Calculated properties

When carbon substituting for oxygen near the interface of amorphous SiO₂ on amorphous InGaZnO₄ (1.2 Å into the amorphous SiO2 from interface 1) is calculated with HISS (remark: one site in one model; shallow levels aren't counted; includes a wider rearrangement of the stack; its depth differs with its charge), the thermodynamically stable charge state with EF at the valence band maximum of amorphous InGaZnO₄ is 6 e and the defect charge state with the Fermi level at the conduction band edge of amorphous InGaZnO₄ is 2 e.